Simulation summary

| Compound | Symmetry | System | Method | Nearest I–Ta separation [Å] | Nearest I–C separation [Å] | I–vacancy distance (vacancy on the nearest ideal C site) [Å] |
|---|---|---|---|---|---|---|
| TaC | Fm-3m, cubic | I interstitial (Iᵢ), most stable configuration, I on the site of a displaced C atom, 6 Ta and 12 C neighboring I, host C left off lattice positions | r²SCAN | 2.58 | 2.93 | 0.22 |